Calculated properties

Task: estimate the harmonic transition-state theory on r2SCAN+rVV10//rev-vdW-DF2 result for MoCl₅* + Al* → MoCl₄* + AlCl* over Mo(110) at an Al precoverage of 14.3 per nm² (supercell area of 1.12 nm²) (remark: the same calculation in rev-vdW-DF2 missed its lab check on clean surfaces' barriers; it may split as it lands; a lower path, on which other bonds change too, may exist; may be too fast, as any rise to the separated fragments isn't counted).
Answer: log10(k_f/s⁻¹) at 200 °C, per site at unit coverages 2.8, log10(k_f/s⁻¹) at 300 °C, per site at unit coverages 4.7 and log10(k_f/s⁻¹) at 400 °C, per site at unit coverages 6.0

Q: What does CCSD(T)//ωB97X-D3(BJ) give for the gas-phase ligand exchange Al(CH3)2Cl + SiH2I2 → Al(CH3)ClI + SiH2ICH3 (remark: not checked against measurements; its basis overbinds saddles with such heavy atoms, so the barrier is probably too low)?
A: The singlet TS enthalpy relative to isolated reactants (T = 298 K) is 86.4 kJ/mol.

Task: estimate the DD-PBE0 on HSE06 geometries result for a substitutional Au impurity at the In site (Au_In) in InP (charge +1, spin 3/2, about Td symmetry, nucleus: Au with 4 P at 2.45 to 2.46 Å, part of the defect and with the most spin) (remark: transition-metal guests' couplings missed their lab check; the ground state is unsure; the orbital term is left out, and may be large).
Answer: isotropic HFCC of gold-197 -43.5 MHz and dipolar part T of the ¹⁹⁷Au hyperfine coupling (A∥ = a_iso + 2T) 0.00 MHz

Task: estimate the LC-ωPBE-D3(BJ)/SMD//B3LYP-D4 result for the formation of CH₃(NH₂) and SiF₄ from HF and SiF₃(CH₂NH₂) in aqueous solution (1 M undissociated species in pure water, implicit solvent only) (remark: checked against only a few measurements; the continuum hydrates HF too weakly).
Answer: Δ_rG(25 °C) -108.9 kJ/mol

Q: What does r2SCAN ΔSCF give for the N–O complex (N_B–O_N) in h-BN in P6₃/mmc (at the measured lattice, charge +1, atom: O with 2 B at 1.38 Å, part of the defect) (remark: such values missed their lab check)?
A: The O 1s BE shift referenced to the oxygen-on-nitrogen defect with charge +1 is -3.21 eV, the initial-state contribution to the O 1s core-level shift relative to substitutional O on the N site in charge state +1 is -3.17 eV and the final-state contribution to the O 1s core-level shift relative to O on the N site in charge state +1 is -0.04 eV.

Q: What does r2SCAN with semicore states give for a Zn atom (bonded to 4 O at 1.92 to 2.05 Å) in amorphous InGaZnO_x (In/Ga/Zn molar ratio 1/1/4) (defect-free, melt-quenched sample 6) (remark: such values missed their lab check; a learned potential made the glass)?
A: The nuclear quadrupole coupling constant C_Q of ⁶⁷Zn is 21.2 MHz.

Task: estimate the RPBE at r2SCAN's lattice result for the H–H complex (Hᵢ–Hᵢ) in CdTe (charge 0, D2d symmetry, local vibrational mode: the highest of 5, mainly a stretch of H-H).
Answer: harmonic vibrational frequency (64-site supercell, single k-point) 4213 1/cm

Task: estimate the r²SCAN result for the Mn–Be complex (Mn_Ga–Beᵢ) in GaN (lowest-energy configuration for each charge state) (remark: not checked against measurements).
Answer: minimum principal component of the elastic dipole tensor, charge state +1, Fermi level at the valence band maximum (positive for expansion) 8.5 eV, intermediate principal component of the defect elastic dipole in charge state +1, Fermi energy at the valence-band maximum, positive for a defect that expands the host 10.5 eV and P_max(q = +1, E_F = E_VBM), largest eigenvalue of the elastic dipole tensor (positive = expansion) 13.8 eV